Calculated properties

With r²SCAN+rVV10, we obtain for Ta2Be3Zn [R-3m, No. 166] a mass per unit volume of 10.34 g cm⁻³, an E_compound − E_competing phases of 37 meV per atom, a cohesive energy (E_coh) of 5.19 eV/atom and a density of states at the Fermi level of 0.35 per eV per atom.
Calculations on Y2MnFeO6 [P21/c] with hybrid DFT (HSE06) yield a calculated energy band gap of 2.21 eV.
With DFT (r2SCAN), we obtain for L21 ScCu2Ga a mass per unit volume of 6.97 g cm⁻³, an E_compound − E_competing phases of 21 meV per atom, a cohesive energy (E_coh) of 4.06 eV/atom and a density of states at the Fermi level of 0.32 per eV per atom.
With HSE06, on the structure from r²SCAN+U, we obtain for Sr2NiMoO6 [I4/m] a high-frequency relative permittivity of 4.73.
Calculations on AgCr2Se4 [Fd-3m, No. 227] with DFT (r2SCAN) yield a largest site-resolved magnetic moment of 2.90 Bohr magnetons, a Js of 0.41 T, an absolute value of the spin polarization at EF of 47 % and a lowest energy among non-FM spin configurations, referenced to FM of 40 meV per magnetic atom.
With r²SCAN+rVV10, we obtain for Au2TeSe2 [C2/m, No. 12] a volume per atom of 22.8 Å3/atom.
Calculations on the NiPdSi2(110) surface [Pmc21, No. 26] (no spin) with r²SCAN+rVV10 yield a surface energy per unit area of 1.69 J/m2.
With DFT (r2SCAN), we obtain for the MgTi2O4(10-11) surface [R3m, No. 160] a surface energy per unit area of 1.51 J/m2.
Calculations on LaHfSbO6 [P312, No. 149] with DD-r²SCANH with spin-orbit coupling yield a DD-r²SCANH direct–fundamental gap difference Eg,dir − Eg of 0.02 eV.
With r²SCAN+U, we obtain for the NiTiTeO6(0001) surface [P-31c, No. 163] (remark: may be polar) a surface energy per unit area of 1.73 J/m2.
Calculations on Bi2CdMnO6 [C2/c] with r²SCAN+U yield a MFP above which phonons contribute half of κL at 300 K from the Boltzmann transport equation with r²SCAN+U of 26.9 nm and a four-phonon contribution to the total scattering rate of heat-carrying phonons at 300 K (BTE, r2SCAN+U) of 8.2 %.
With Boltzmann equation in r²SCAN+rVV10, we obtain for CuZn2GaS4 [I-42m, No. 121] a wave-like tunneling fraction of the lattice thermal conductivity at 300 K from the Boltzmann transport equation with r2SCAN of 1.05 %, a lattice thermal conductivity anisotropy ratio κ_max/κ_min at 300 K (BTE, r2SCAN) of 1.06, a minimum over directions of the lattice thermal conductivity κl at 300 K from r2SCAN Boltzmann transport of 17.24 W/m·K, a ⟨Γ/ω⟩ (phonon BTE, r2SCAN, 300 K) of 1.91 % and an average lattice thermal conductivity at 300 K (r2SCAN+rVV10) of 17.6 W/m·K.
With HSEsol, we obtain for Mg2Zn2TeSe3 [C2] a formation energy per atom of -1.03 eV/atom.
Calculations on YInSn [Cmcm] with DFT (r2SCAN) yield a formation energy per atom of -0.57 eV/atom.
With phonons alone in r²SCAN, at 300 K, we obtain for ScNi4P2 [P42/mnm, No. 136] an electron λ_mfp (300 K, r2SCAN, any SOC correction applied) of 4.0 nm and a resistivity due to phonon scattering at 300 K, calculated with the r2SCAN functional and any correction for spin-orbit interaction of 44.42 micro-ohm cm.
Calculations on ZrVSi [P4/nmm] with DFT (r2SCAN) yield a transport spin polarisation Pt (negative for minority spin) of 0.00 %, a lowest plasma frequency ωp along any direction of 2.30 eV, a largest principal plasma frequency of 3.77 eV, a ρ0λ of 18.7 10⁻¹⁶ Ω m², a ρλ figure of merit along the optimum axis of 15.0 10⁻¹⁶ Ω m² and a ρ × λ (worst-case axis) of 37.9 10⁻¹⁶ Ω m².
Calculations on BaBi2O5 [Cmcm, No. 63] with DFT (r2SCAN) yield a spectral width of the hyperbolic region of 0.62 eV, a C* of 18, a CIE L* of 53, an a* of 15, a color coordinate b* of 9 and a solar absorptance of a flat surface of 73 %.
Calculations on ordered Ge0.125Si0.875 [P-43m, No. 215] with DFT (r2SCAN) (remark: without LO-TO splitting) yield a highest-frequency Γ mode without LO–TO splitting of 507 cm-1.
Calculations on Ca5P8 [C2/m, No. 12] with DD-r²SCANH yield a DD-r²SCANH direct–fundamental gap difference Eg,dir − Eg of 0.03 eV.
Calculations on the (11-2) surface of Ti3Fe5P4 [Pm] with DFT (r2SCAN) yield a surface energy per unit area of 1.80 J/m2.
Calculations on V3Cr2B6 [Cmmm, No. 65] with isotropic Eliashberg theory in r²SCAN yield an isotropic Eliashberg Tc (r2SCAN) of 0.6 K.
Calculations on Ta6Ga5 [P63/mmc, No. 194] with DFT (r2SCAN) yield a formation energy per atom of -0.26 eV/atom.
With DFT (r2SCAN), we obtain for ordered Sr0.75Ca0.25O [Pm-3m, No. 221] a total (electronic + ionic) dielectric constant of 38.5.
Calculations on MnFeB2 [Pmc21, No. 26] (double counting: fixed, bands: r2scan, kelvin: 600) with r²SCAN+DMFT at 600 K with a fixed double counting, paramagnetic, with an assumed rate for phonons yield a paramagnetic ρ_DMFT(600 K) of 99 micro-ohm cm.